Computed values

LAK gives C on O's site in a stack of orthorhombic Hf0.5Zr0.5O2 between W(001) electrodes with 6.0 more O per nm² (in the electrode's outer plane at interface 1, at a site bonded to 1 W + 2 Zr, 7.5×10¹³ per cm²) (remark: one site in one model; the defect moves or rebonds away from this site; only its sign was checked against measurements) an electron barrier shift (positive for an increase in effective work function) of -0.23 eV.